First-principles data

Formula  Symmetry  Case  measured  Functional  Remark  Computed VBM–CBM gap [eV]
cubic Sn2Ir  Fm-3m  P = 3 GPa  Sn2Ir (Fm-3m) at ambient pressure: band gap = 0 eV (a metal, no gap)  PW91  -  0.00
Mo3ReS5Se3  Cm  -  -  PBE+D3(BJ)  -  0.00
Ag3SnP7  P21/m  -  -  SCAN  -  0.68
cubic lanthanum aluminum oxide  -  uniaxial strain ∥ [110]: -3%  unstrained LaAlO3 (perovskite): band gap = 5.6 eV (d-state bandgap)  PBE0@PBE  -  5.56
hexagonal NbTaC2  P-6m2  (11-20) biaxial strain, ε = -1.2%  -  PBEsol  -  0.00
orthorhombic TaVO4  Cmc2_1  -  -  r2SCANh  not the ground state  2.56
KYCu10  P6/mmm  -  -  PBE  -  0.00
trigonal YGe2SbTe5  P3m1  (0001) biaxial strain, ε = +0.75%  -  HSE06@PBE  -  0.74
monoclinic AlGa5In2N8  Cm  (100) biaxial strain, ε = +3%  -  GLLB-SC  -  2.15
monoclinic HgSiO3  C2/m  at the lattice parameters of HgGeO3  -  PBEsol  doubtful: the gap is so narrow that the bands may be crossed or inverted  0.11
orthorhombic NbTaLi2O6  Amm2  -  -  PBEsol  -  3.39
orthorhombic AgLuSe2  P2_12_12_1  uniaxial strain ∥ [100]: +1.2%  -  AM05  -  1.22
rhombohedral NbVSiN  R3m  P = 6 GPa  -  rSCAN  -  0.00
tetragonal germanium(IV) sulfide  P4_2/nmc  -  GeS2 (phase not stated): band gap = 3.4 eV  B3PW91  -  2.50
cubic Y3GaN4  P-43m  -  -  GW (G0W0@PBE)  -  1.08
trigonal zirconium(IV) selenide  P-3m1  uniaxial strain ∥ [11-20]: -1.5%  unstrained ZrSe2 (1T, P-3m1): band gap = 1.1 eV  LDA  -  0.00
monoclinic Al3In3PAs5  Cm  -  -  HSE06@PBE  -  1.51
hexagonal GaInBi2O6  P-6m2  -  -  r²SCAN  -  1.64
Cs2MgH2F2  I4/mmm  -  -  GW (G0W0@PBEsol)  -  6.23
cubic CoTi3Si8  Pm-3m  at the lattice parameters of CoNi3Si8  -  PBEsol  -  0.00
SnGeSe2  R-3m  -  -  PBEsol  -  0.00
anti-CdCl2-type Cs2O  R-3m  -3.6% biaxial strain in the (0001) plane, other dimensions held  unstrained Cs2O (R-3m): band gap = 2.0 eV (approximate)  HSE06@PBE  -  2.61
Sn3S4Se2  -  2D sheet  -  PBE+D3  -  1.06
hexagonal lanthanum(III) oxide  -  (0001) biaxial strain, ε = -2%  unstrained La2O3 (P-3m1): band gap = 5.4 eV  GW (G0W0@PBE)  -  5.31
tetragonal cesium sodium lanthanum chloride  P4/mmm  P = 8 GPa  -  PBEsol  -  3.76
tetragonal AlGa2PAs2  I-4m2  uniaxial strain ∥ [100]: +1.5%  -  PBE+D3(BJ)  -  1.23
MnP-type platinum monosilicide  -  -  band gap = 0 eV (B31, a metal, no gap)  PBEsol  -  0.00
NbMoO5  Amm2  at 2 GPa  -  HSEsol  -  0.00
tetragonal ZnMgO2  P-4m2  under +1.8% shear between [100] and [001]  Mg0.5Zn0.5O (alloy): band gap = 4.5 eV (film)  LDA  -  2.02
HfGeSi2O8  C2/m  -  -  HSE06@PBE  -  5.20
cubic caesium silver indium chloride  -  (001) in-plane biaxial strain of +4.5%, no out-of-plane cell relaxation  -  PBE0@PBE  -  3.04
monoclinic NiTi7Si8  Pm  -  -  PBEsol  -  0.00